* 4H-SiC (P63mc) with Ti on 6.25% of the C sites (3.0×10²¹ cm⁻³), periodic array of neutral dopants, site beside 4 Si (quasi-cubic), at the undoped r2SCAN lattice, site symmetry m, no spin-orbit coupling: HSE06 on r2SCAN geometries (remark: not checked against measurements; the structure may be peculiar to so small a cell) calculated mean energy of the lowest Ti d level in the gap (above the valence band edge) 0.920 eV, calculated bottom of the lowest Ti d level in the gap (above the valence band edge) 0.69 eV, calculated top of the lowest Ti d level in the gap (above the valence band edge) 1.20 eV, filling of the lowest Ti d level in the gap 100 %, share on Ti of the lowest Ti d level in the gap 37 %